* WMoSn (I4/mmm), -1% (001) biaxial strain: rev-vdW-DF2 DOS near EF (about ±0.2 eV) 0.332 states/eV per atom
* Ru3Ga (I4/mmm), in the Mn3Ga lattice: LAK DOS near EF (about ±0.2 eV) 1.339 states/eV per atom, mean Fermi velocity ⟨vF⟩ 3.117 10⁵ m/s
* HfPdCu4 (F-43m): r2SCAN-L DOS near EF (about ±0.2 eV) 0.479 states/eV per atom
* Nb3S2 (I4/mmm): HSE12s DOS near EF (about ±0.2 eV) 0.354 states/eV per atom
* Hf4AlSiC2 (P-6m2), in the Ti4AlSiC2 lattice: vdW-DF3-opt1 DOS near EF (about ±0.2 eV) 0.329 states/eV per atom
* TaCo2B2 (I4/mmm), -2.25% (110) biaxial strain: AM05 DOS near EF (about ±0.2 eV) 0.548 states/eV per atom, ΔE vs. the undeformed cell 22.65 meV atom⁻¹, ⟨σ∥⟩ (tension positive) -17.75 GPa
* InCuSb (F-43m), in the AgCuSb lattice: BEEF-vdW (remark: doubtful) DOS near EF (about ±0.2 eV) 0.395 states/eV per atom, mean Fermi velocity ⟨vF⟩ 10.27 10⁵ m/s
* Ni2Sn3 (P-3m1): DFT-PBEsol DOS near EF (about ±0.2 eV) 0.528 states/eV per atom, GH 18.67 GPa, Young's modulus E in the Hill approximation 52.54 GPa, elastic stiffness coefficient c11 143.0 GPa, elastic stiffness coefficient c12 83.25 GPa, elastic stiffness coefficient c13 85.38 GPa
* CdSb2 (I4_122), +0.75% (110) biaxial strain: MS2 DOS near EF (about ±0.2 eV) 0.086 states/eV per atom
* InBSb2 (Pmm2): DFT-HSE06 DOS near EF (about ±0.2 eV) 0.350 states/eV per atom
* CoIn (Pm-3m): PBEsol+SOC DOS near EF (about ±0.2 eV) 0.710 states/eV per atom, largest atomic spin magnetic moment 0.464 μB, largest single-atom μ_orb (magnitude) 0.028 μB
* Hg2GePbBi4 (I-4): DFT-HSE06 DOS near EF (about ±0.2 eV) 0.135 states/eV per atom
* SrCuIn (C2/m), in the SrAgIn lattice: r2SCAN+SOC DOS near EF (about ±0.2 eV) 0.514 states/eV per atom
* Hf2InC (hafnium indium carbide) (R-3m): DFT-PBEsol DOS near EF (about ±0.2 eV) 0.236 states/eV per atom, mean Fermi velocity ⟨vF⟩ 6.286 10⁵ m/s
* Zr4PdHg (P4/mmm): r2SCAN+SOC DOS near EF (about ±0.2 eV) 0.723 states/eV per atom
* Cu3Au-type NiPt3: r2SCAN+SOC DOS near EF (about ±0.2 eV) 1.339 states/eV per atom, largest atomic spin magnetic moment 0.971 μB, largest single-atom μ_orb (magnitude) 0.078 μB
* NaSnS2 (R-3m): DFT-PBEsol DOS near EF (about ±0.2 eV) 0.518 states/eV per atom, mean Fermi velocity ⟨vF⟩ 3.613 10⁵ m/s, direction-averaged ωp 3.193 eV, basal-plane Drude plasma energy ħω_p 3.611 eV, ħω_p,c 2.122 eV, mean ρ0 × λ over crystal directions 19.95 10⁻¹⁶ Ω m²
* Ta3Mo (P2/m): WC DOS near EF (about ±0.2 eV) 1.047 states/eV per atom, mean Fermi velocity ⟨vF⟩ 4.541 10⁵ m/s
* BaAu3Ge (I4mm): optB86b-vdW DOS near EF (about ±0.2 eV) 0.433 states/eV per atom
* HfZrMoRh (P4mm): DFT (LDA) DOS near EF (about ±0.2 eV) 0.830 states/eV per atom, mean Fermi velocity ⟨vF⟩ 3.296 10⁵ m/s
* Cu3AlS4 (I-42m): DFT (LDA) DOS near EF (about ±0.2 eV) 0.639 states/eV per atom
* FeP (I41md): LDA (VWN) DOS near EF (about ±0.2 eV) 0.688 states/eV per atom, mean Fermi velocity ⟨vF⟩ 2.677 10⁵ m/s, spin polarization ratio near the Fermi energy -3.64 %, largest atomic spin magnetic moment 0.985 μB [experiment: FeP (MnP type, Pnma): ordered moment = 0.41 μB (for Fe, double-helix order)]
* TiCoGe (P-62m), +3.6% equibiaxial strain in (0001), other strain components zero: DFT-PBEsol (remark: doubtful: the average over energy may be far from the value at the Fermi level itself, and can even change the other way) DOS near EF (about ±0.2 eV) 0.844 states/eV per atom
* Ta2WMoC4 (Pmm2): DFT (LDA) DOS near EF (about ±0.2 eV) 0.540 states/eV per atom
* BaRh2B2 (I4/mmm): DFT-HSE06 DOS near EF (about ±0.2 eV) 0.166 states/eV per atom
* PdAuCuSn2 (P3m1): WC DOS near EF (about ±0.2 eV) 0.334 states/eV per atom
* TiB3 (C2/m): HSE03+SOC DOS near EF (about ±0.2 eV) 0.164 states/eV per atom
* RaN2 (C2/c): PBEsol+SOC DOS near EF (about ±0.2 eV) 0.532 states/eV per atom
* NiAg2SnTe4 (I-42m): MS0 DOS near EF (about ±0.2 eV) 0.649 states/eV per atom
* LiS8 (P-1), P = 6 GPa: rVV10 DOS near EF (about ±0.2 eV) 0.238 states/eV per atom
* YHf2B6 (P6/mmm): DFT-r2SCAN DOS near EF (about ±0.2 eV) 0.145 states/eV per atom, GH 224.2 GPa, Young's modulus E in the Hill approximation 505.6 GPa, elastic stiffness coefficient c11 543.9 GPa, elastic stiffness coefficient c12 48.50 GPa, elastic stiffness coefficient c13 106.3 GPa
* La2Pd2GeAs (P-6m2): DFT-HSE06 DOS near EF (about ±0.2 eV) 0.421 states/eV per atom